Calculated properties

r2SCAN on HSE06 geometries run on monoclinic gallium oxide, Li_Ga-Ca_Ga associate, charge 0, spin 1/2, on the Ga site with 4 O at a mean 1.84 Å and the Ga site with 6 O at a mean 2.00 Å, about C1 symmetry, nucleus: Li with 4 O at 1.77 to 2.29 Å, part of the defect, 2.47 Å from the atom with the most spin finished: isotropic ⁷Li hyperfine coupling a = -1.87 MHz, axial ⁷Li hyperfine coupling b (A∥ = a + 2b) = 2.16 MHz, quadrupole coupling eQVzz/h of ⁷Li = 0.39 MHz, net spin on the atom (in its Voronoi cell) = -0.002 electrons